| formula | symmetry | case | theory | remark | substitutional energy [eV] |
|---|---|---|---|---|---|
| ZnBi2MnO6 | R3, No. 146 | cadmium substitutional on zinc (Cd_Zn), 1 in 4 | r²SCAN | - | 1.10 |
| D022 Pd3In | - | zirconium substitutional on indium (Zr_In), 1 in 8 | MACE-MPA-0 (machine-learned potential) | - | -1.30 |
| Ba2SrMgO | P4/mmm, No. 123 | yttrium substitutional on barium (Y_Ba), 1 in 12 | BLYP | doubtful: it includes the strain energy of another functional's geometry | -0.15 |
| Y2PdAu3Ga4 | C222 | Pb substituting for Ga (site 2 of 3), 1 in 12 | SCAN+rVV10 | doubtful: it includes the strain energy of another functional's geometry | 1.44 |
| Ga3Al5N7As | Cm, No. 8 | zinc substitutional on gallium (Zn_Ga) (site 1 of 3), 1 in 6 | GGA-PBEsol | doubtful: the cell isn't fully relaxed | -0.04 |
| CsCl-type NiAl | - | scandium substitutional on nickel (Sc_Ni), 1 in 16 | GGA-PBEsol | - | 2.33 |
| MAX-phase Ti2AlN | - | selenium substitutional on nitrogen (Se_N), 1 in 8 | SevenNet-l3i5 (machine-learned potential) | - | 3.50 |
| Ba4P2S | I4_1/amd, No. 141 | nitrogen substitutional on phosphorus (N_P), 1 in 8 | r²SCAN+SOC | doubtful: it includes the strain energy of another functional's geometry | 1.97 |
| Mo2Ga2C | P6_3/mmc, No. 194 | iron substitutional on molybdenum (Fe_Mo), 1 in 16 | HSE | - | 0.72 |
| cubic Hf3N4 | I-43d, No. 220 | iridium substitutional on hafnium (Ir_Hf), 1 in 12 | GGA-PBEsol | - | 7.29 |
| Mg2Pd4In3 | P-3m1, No. 164 | nickel substitutional on palladium (Ni_Pd) (14-fold site), 1 in 16 | r²SCAN | - | 1.02 |
| GeS2 | Fdd2, No. 43 | cadmium substitutional on germanium (Cd_Ge) (site 1 of 2), 1 in 12 | r²SCAN | - | 1.29 |
| Hf2Ta4C5 | C2/m, No. 12 | boron substitutional on carbon (B_C) (next to 6 Hf), 1 in 15 | r²SCAN+rVV10 | doubtful: it includes the strain energy of another functional's geometry | 0.79 |
| ZrPd2Cu | Pmmn, No. 59 | tantalum substitutional on zirconium (Ta_Zr), 1 in 8 | r²SCAN | - | 1.17 |
| Ni3Si4 | R-3m, No. 166 | aluminum substitutional on silicon (Al_Si) (6-fold site), 1 in 16 | PET-OMAD-S (machine-learned potential) | - | -0.08 |
| Ta2W2Se7Te | Pm | Sc substituting for Ta (next to 5 Se and 1 Te), 1 in 4 | LDA | doubtful: it includes the strain energy of another functional's geometry | -0.52 |
| HfPtSi | Pnma, No. 62 | niobium substitutional on hafnium (Nb_Hf), 1 in 8 | GGA-PBEsol | - | 0.88 |
| ordered In0.75Ga0.25N | P3m1, No. 156 | silicon substitutional on nitrogen (Si_N) (site 2 of 4), 1 in 16 | LDA | doubtful: it includes the strain energy of another functional's geometry | 3.77 |
| pyrite-type GeN2 | Pa-3, No. 205 | fluorine substitutional on nitrogen (F_N), 1 in 16 | SevenNet-l3i5 (machine-learned potential) | - | -2.13 |
| Nb3Ir | Pm-3n, No. 223 | iron substitutional on iridium (Fe_Ir), 1 in 8 | r²SCAN+rVV10 | - | 2.29 |
| La2PdAu3Ge4 | P-4m2, No. 115 | aluminum substitutional on germanium (Al_Ge) (site 2 of 3), 1 in 16 | PET-OMAD-S (machine-learned potential) | - | -0.51 |
| K3WO3F3 | R3, No. 146 | barium substitutional on potassium (Ba_K) (site 2 of 3), 1 in 12 | HSE | doubtful: it includes the strain energy of another functional's geometry | -0.03 |
| Pt2Si3 | P6_3/mmc, No. 194 | rhenium substitutional on silicon (Re_Si) (4-fold site), 1 in 18 | GGA-PBEsol | - | 3.05 |
| WMn4Ru | F-43m | Ti substituting for W, 1 in 4 | MACE-MPA-0 (machine-learned potential) | - | -0.42 |